DFT results

compound & case & method & remark & Gibbs energy of the reactant complex relative to the separated reactants (25 °C) [kJ/mol] & Gibbs energy of the transition state relative to the separated reactants (Si-F forms, Si-O breaks and 3 H transfers, 25 °C) [kJ/mol] & Gibbs energy of the product complex relative to the separated reactants (25 °C) [kJ/mol] \\
\hline
aqueous cleavage of the Si-O bond of Si(CH3)2-O in the ring Si(CH3)2O(SiH2O)3 (a cluster model of a low-k organosilicate) by HF with H3O⁺ & microsolvated by 3 additional H2O, c(preassociated etchant) = 1 mol/L, direct path without an adduct & ωB97M-V/SMD//B3LYP-D4 & this method missed its lab check & 32.3 & 87.5 & 13.4 \\